First-principles data

Calculations on an In atom (bonded to 5 O; 3.73 Å from the defect) at an O vacancy (charge +2; the missing O was bonded to 3 In and 1 Ga; nearest metals In at 2.2 Å, In at 2.3 Å, Ga at 2.3 Å, In at 2.7 Å and In at 3.4 Å) in amorphous InGaZnO4 (cooled at 270 K/ps) with r2SCAN (remark: such values missed their lab check, which had only other elements; a learned potential made the glass; the structure isn't a minimum in HSE06) yield a quadrupole coupling C_Q of ¹¹⁵In of -212 MHz and a field-gradient asymmetry η of 0.75.